{"formula": "monoclinic HfVS2Se2", "sg": "C2/m, #12", "xc": "MS-B86bl", "remark": "doubtful: it includes the strain energy of another functional's geometry", "ΔH_f [eV/atom]": -1.03}